According to PBEsol on HSE06 geometries, Sc(La) in hexagonal lanthanum(III) oxide (space group P-3m1) (charge +1, spin 1/2, about Cs symmetry, nucleus: La with 7 O at 2.34 to 2.80 Å, 2.8 Å from the atom with the most spin, mean of 2 alike) (remark: the isotropic part lacks core polarization) has an isotropic hyperfine constant a_iso of ¹³⁹La of -8.54 MHz and a lanthanum-139 axial hyperfine parameter b (with A∥ = a + 2b) of -0.69 MHz.